DFT results

Q: What does ωB97X-D3(BJ) give for the gas-phase ligand exchange Mo(CH3)F5 + Al(CH3)3 → Mo(CH3)2F4 + Al(CH3)2F?
A: The length of the reacting Mo–F bond in the first reactant is 1.84 angstrom, the Mayer bond order (MBO) of the reactive Mo–F bond in the first reactant is 0.97, the Hirshfeld partial charge on the Mo atom of the first reactant is 1.07 e, the Al–C interatomic distance for the bond undergoing reaction in the second reactant is 1.96 angstrom, the Mayer bond index for the Al-C bond that reacts in the second reactant is 1.05 and the Hirshfeld charge of the aluminum atom in the second reactant is 0.59 e.